| Compound | Symmetry | Case | Method | Density of electronic states g(E) within roughly 0.4 eV on either side of the Fermi level [states/eV per atom] |
|---|---|---|---|---|
| Nb3W3Mo | Cm | Bi substituting for W (site 1 of 3), 1 in 12 | r2SCAN+rVV10 | 0.647 |
| NiSiP2 | P-4m2 | neutral Ni vacancy (VNi), 32-atom simulation cell | MS1 | 0.395 |